Computed values

1:2 ordered perovskite Nb2MgBa3O9 by r2SCAN+D4 => formation energy -3.3 eV per atom